DFT results

Ta$_3$HfC$_4$ in Pm$\bar{3}$m, C-site B (B$_\text{C}$) (next to 2 Hf and 4 Ta), 1 of 16 replaced / PBE (remark: doubtful) / density of states within about 0.4 eV of the Fermi energy: 0.302 states/eV per atom
Zn$_2$SiGeAs$_4$ in I$\bar{4}$, Si-site In (In$_\text{Si}$), 1 of 4 replaced / r2SCAN / energy of substitution: 0.4 eV
MgSr$_2$B$_2$O$_6$ (100) surface in C2/m, 8.0 Å thick film / PBEsol (remark: doubtful: it includes the strain energy of another functional's geometry) / γ$_{surf}$: 1.0 J m-2
epsilon-FeSi-type NiSi, neutral Ni monovacancy (V$_\text{Ni}$), 32-site supercell, μ_Si at the Si-rich limit / r2SCAN / formation energy: 0.3 eV